Calculated properties

Si(111) terminated with 2/3 H and 1/3 Br under +0.5% strain; VASP (PBE) (remark: counted from the hydrogen-terminated face); induced surface stress Δσs -0.0774 N/m